Mn3Co2Pt5 [P2/m, No. 10], +3.38% shear strain between [001] and [010] by SevenNet-l3i5 (machine-learned potential) -> ΔE vs. the undeformed cell 3.840 meV atom⁻¹, τ 2.594 GPa